Computed values

Within r2SCAN, CoNi2B2 in C2/m is found to have a maximum local magnetic moment of 1.19 μ_B, a saturation magnetisation μ_0M_s of 0.00 T, an absolute spin polarisation at the Fermi level of 0.0 % and an E(lowest non-FM order) − E(FM) of -10 meV per magnetic atom. Within r2SCAN+U, Li4Cr3VO8 in C2/m is found to have a maximum local magnetic moment of 2.41 μ_B, a saturation magnetisation μ_0M_s of 0.08 T and an E(lowest non-FM order) − E(FM) of -47 meV per magnetic atom. CaMn3Fe3P4 in P-6m2 was studied in PBE, where its maximum local magnetic moment equals 1.86 μ_B, its saturation magnetisation μ_0M_s equals 0.67 T, its absolute spin polarisation at the Fermi level equals 20 % and its E(lowest non-FM order) − E(FM) equals 6 meV per magnetic atom. Gd2ZrPt5Se in I4/mmm was studied in r2SCAN, where its maximum local magnetic moment equals 7.03 μ_B, its saturation magnetisation μ_0M_s equals 0.00 T and its absolute spin polarisation at the Fermi level equals 0.0 %. LaFe2Pt3 in P6/mmm was studied in r2SCAN, where its maximum local magnetic moment equals 3.24 μ_B, its saturation magnetisation μ_0M_s equals 0.76 T, its absolute spin polarisation at the Fermi level equals 32 % and its E(lowest non-FM order) − E(FM) equals 57 meV per magnetic atom. eta-Mo3Fe3N in Fd-3m was studied in r2SCAN, where its maximum local magnetic moment equals 2.81 μ_B, its saturation magnetisation μ_0M_s equals 1.14 T, its absolute spin polarisation at the Fermi level equals 3 % and its E(lowest non-FM order) − E(FM) equals 83 meV per magnetic atom. Within r2SCAN, lithium cobaltate in Pna2_1 is found to have a maximum local magnetic moment of 2.60 μ_B, a saturation magnetisation μ_0M_s of 0.00 T and an E(lowest non-FM order) − E(FM) of -172 meV per magnetic atom. LiTi2C in P6_3/mmc was studied in r2SCAN, where its maximum local magnetic moment equals 0.27 μ_B, its saturation magnetisation μ_0M_s equals 0.00 T, its absolute spin polarisation at the Fermi level equals 0.0 % and its E(lowest non-FM order) − E(FM) equals -10 meV per magnetic atom.